crystal & system & theory & remark & shortest bond length Si-Si [Å] & longest bond length Si-Si [Å] & bond length Si-C (to the adsorbate) [Å] \\
\hline
silicon (100) surface in the 2×1 reconstruction with one bromine atom bonded to each dimer atom & surface Si atom (bonded to 3 Si, and to C of the adsorbate; 2.0 Å below the adsorbate-free surface's top heavy atom) beside reacted AlMe3 (split into C2H6AlBr (with Br from the slab, with no bond to the surface) and CH3 (on Si)), coverage 0.85 × 10¹⁴ cm⁻² & r2SCAN+rVV10 & other products may be lower & 2.36 & 2.41 & 1.88 \\